DFT results

NbZrW2C4 [Imma] (Imma atomic arrangement with 46% mixed pairs) was studied in r2SCAN meta-GGA, where its formation energy equals -0.39 eV/atom. Within AM05, MnAg5Al [P4/mmm] (remark: doubtful: it includes the strain energy of another functional's geometry) is found to have a formation energy of 0.19 eV/atom. Within BLYP, Pd3AuSn6 [R-3m] (remark: doubtful: it includes the strain energy of another functional's geometry) is found to have a formation energy of -0.21 eV/atom. AgIn8 [I4/mmm] was studied in OFR2 (remark: doubtful: it includes the strain energy of another functional's geometry), where its formation energy equals 0.03 eV/atom. Within GGA-PBEsol, Mg4BiSe2Cl [I4/mmm] is found to have a formation energy of -0.95 eV/atom. Within PET-OMat-S (machine-learned potential), Pt3Se4 [R-3m] (remark: doubtful: it includes the strain energy of another functional's geometry) is found to have a formation energy of -0.34 eV/atom. Ag2PtI3Br [Amm2] was studied in PET-OMat-S (machine-learned potential), where its formation energy equals -0.22 eV/atom. Within HSE06 hybrid DFT, TaCo [Immm] is found to have a formation energy of 0.10 eV/atom. Within SOGGA, Ta2MoIr8Ni [P3m1] (remark: doubtful: it includes the strain energy of another functional's geometry) is found to have a formation energy of -0.06 eV/atom. LaPd4Ga [Cmmm] was studied in r2SCAN meta-GGA, where its formation energy equals -0.85 eV/atom. Within BEEF-vdW, ZnLuAlSe4 [I-4] is found to have a formation energy of -1.05 eV/atom. Zr2TaTe6 [C2/m] was studied in DFT-LDA (remark: doubtful: it includes the strain energy of another functional's geometry), where its formation energy equals -0.67 eV/atom. Within GGA-PBEsol, ReRu2Sb [I4/mmm] is found to have a formation energy of 0.40 eV/atom. Within PET-OMAD-S (machine-learned potential), VRh [Pmma] is found to have a formation energy of -0.38 eV/atom. Ba2NdRuO6 [Fm-3m] was studied in SevenNet-l3i5 (machine-learned potential), where its formation energy equals -2.35 eV/atom. SmNdMn2Ni8 [Pmmm] was studied in GGA-PBE, where its formation energy equals -0.22 eV/atom. BaCaPd2Si2 [P4mm] was studied in MACE-MPA-0 (machine-learned potential), where its formation energy equals -0.64 eV/atom. Pd2Ge [P63/mmc] was studied in r2SCAN-L, where its formation energy equals -0.32 eV/atom. Within PET-OMat-S (machine-learned potential), Ni4Sn [R-3m] is found to have a formation energy of 0.34 eV/atom. Sr5S4Se [C2/m] was studied in vdW-DF2 (remark: doubtful: it includes the strain energy of another functional's geometry), where its formation energy equals -2.54 eV/atom. Within mBEEF, Zr3SeTe5 [P3m1] (remark: doubtful: it includes the strain energy of another functional's geometry) is found to have a formation energy of -1.03 eV/atom. Within HSE06 hybrid DFT, Fe6Co [R-3m] (remark: doubtful: it includes the strain energy of another functional's geometry) is found to have a formation energy of -0.04 eV/atom. Within RPA@r2SCAN, HfPdAuAl [F-43m] is found to have a formation energy of -0.65 eV/atom. Re4Fe2PtCo3 [P4mm] was studied in PET-OMat-S (machine-learned potential), where its formation energy equals 0.17 eV/atom. UCo2Ni2In [Pm] was studied in SevenNet-0 (machine-learned potential), where its formation energy equals -0.17 eV/atom. Within SevenNet-0 (machine-learned potential), TaSn3S2Se6 [P3m1] (remark: doubtful: it includes the strain energy of another functional's geometry) is found to have a formation energy of -0.46 eV/atom. Within OFR2, In7P3AsSb3 [Imm2] (remark: doubtful: it includes the strain energy of another functional's geometry) is found to have a formation energy of -0.03 eV/atom. ZrHfCu [I4mm] was studied in MS2 (remark: doubtful: it includes the strain energy of another functional's geometry), where its formation energy equals -0.15 eV/atom. Sr2Au2AsSb [P-6m2] was studied in GGA-PBEsol, where its formation energy equals -0.89 eV/atom. Within GGA-PBEsol, HgZnSeTe [Pmn21] is found to have a formation energy of -0.34 eV/atom. Na5Co2S4Br [I4mm] was studied in r2SCAN meta-GGA (remark: doubtful: it includes the strain energy of another functional's geometry), where its formation energy equals -1.15 eV/atom. Within DFT-LDA, Ti8Ru3Pd [P4/mmm] (remark: doubtful: it includes the strain energy of another functional's geometry) is found to have a formation energy of -0.51 eV/atom.